Computed values

[SCAN] As1 Mg6 P2 Sb1 (space group C2/m) (remark: doubtful: it includes the strain energy of another functional's geometry): energy of mixing from Mg6P3As and Mg6Sb3As in the R-3m structure = 9.402 meV/atom